Simulation summary

Li₃OCl (lithium oxide chloride) [Pm-3m] by LDA => volume 11.0 Å³/atom
AlAsBSb [Pc], 2 + 2 superlattice by LDA => volume 20.0 Å³/atom